HSE06 run on orthorhombic Al2In3P2As3 (Imm2) finished: longest distance from P to its first shell of neighbours = 2.558 Å
r²SCAN run on orthorhombic Rh3AsP (I2_12_12_1), under biaxial strain of +1.6% in the (100) plane finished: longest distance from P to its first shell of neighbours = 2.537 Å, strain normal to the (100) plane = -1.678 %
r²SCAN run on orthorhombic Al4P3Sb (Amm2), -2.4% [100] uniaxial strain finished: longest distance from P to its first shell of neighbours = 2.452 Å, mean transverse strain = 0.571 %
r²SCAN run on orthorhombic Be2PN3 (Cmc2_1) finished: longest distance from P to its first shell of neighbours = 1.701 Å
HSE06 run on orthorhombic AlIn3P2As2 (Amm2), +0.5% [001] uniaxial strain finished: longest distance from P to its first shell of neighbours = 2.593 Å, mean transverse strain = -0.170 %
HSE06 run on monoclinic Mg3RbKGeP4 (P2), -2.4% [001] uniaxial strain finished: longest distance from P to its first shell of neighbours = 2.674 Å, mean transverse strain = 0.610 %
r²SCAN run on monoclinic HfBaP2O8 (C2/m), -0.75% [001] uniaxial strain finished: longest distance from P to its first shell of neighbours = 1.552 Å, mean transverse strain = 0.208 %
HSE06 run on orthorhombic Ga3InPSb2As (Pmm2) finished: longest distance from P to its first shell of neighbours = 2.566 Å
r²SCAN run on In4NSbPAs (Cm), -0.75% uniaxial strain along [010] finished: longest distance from P to its first shell of neighbours = 2.592 Å, mean transverse strain = 0.221 %
HSE06 run on In2Al3GaAs4P2 (Cm), at 4 GPa finished: longest distance from P to its first shell of neighbours = 2.516 Å, change in volume = -4.854 %
HSE06 run on orthorhombic silver thiophosphate (Ag3PS4) (Pmn2_1) finished: longest distance from P to its first shell of neighbours = 2.064 Å
r²SCAN run on monoclinic Nb4AsP3 (C2), under biaxial strain of -0.75% in the (001) plane finished: longest distance from P to its first shell of neighbours = 2.577 Å, strain normal to the (001) plane = 0.324 %
r²SCAN run on orthorhombic AlB2PAs2 (Imm2) finished: longest distance from P to its first shell of neighbours = 1.981 Å
r²SCAN run on monoclinic tungsten diphosphide (WP2) (C2/m), under biaxial strain of -3% in the (100) plane finished: longest distance from P to its first shell of neighbours = 2.743 Å, strain normal to the (100) plane = 1.844 %
r²SCAN run on orthorhombic Al2B4N3P3 (C222), +3% [100] uniaxial strain finished: longest distance from P to its first shell of neighbours = 2.279 Å, mean transverse strain = -0.819 %
r²SCAN run on monoclinic Zn2Si2PAs3 (C2), under biaxial strain of +1% in the (001) plane finished: longest distance from P to its first shell of neighbours = 2.377 Å, strain normal to the (001) plane = -0.667 %